the removal of an element (r²SCAN+U, with a rival that only a learned potential relaxed), in part estimated by learned potentials predicts that LiNiVO₄ (space group Imma, orthorhombic) (element: Li) has an E_hull of the fully Li-depleted phase (that phase excluded from the hull) of 114 meV atom⁻¹ and an E_hull after complete Li extraction of 114 meV atom⁻¹.